First-principles data

Q: What does HSE06 on r2SCAN geometries give for an In atom (bonded to 5 O at 2.02 to 2.22 Å) in a-InZnO (In:Zn = 5:1) (non-defective cell, melt-quench realization 7) (remark: such values missed their lab check, which had only other elements; a learned potential made the glass)?
A: The C_Q (e²qQ/h) of ¹¹⁵In is 263 MHz.

Task: estimate the HSE06 on r2SCAN geometries result for an In atom (neighbours O at 2.06, 2.08, 2.08, 2.13 and 2.26 Å; nearest metal In at 3.10 Å; 2.07 Å from the defect) at an O vacancy (charge +2; the missing O was bonded to 2 In and 2 Ga; nearest metals In at 2.1 Å, Ga at 2.2 Å, In at 2.2 Å, Ga at 2.5 Å and Ga at 3.7 Å) in amorphous In-Ga oxide (In:Ga = 2:1) (remark: such values missed their lab check, which had only other elements; a learned potential made the glass).
Answer: C_Q (e²qQ/h) of ¹¹⁵In -169 MHz and quadrupole asymmetry parameter η 0.86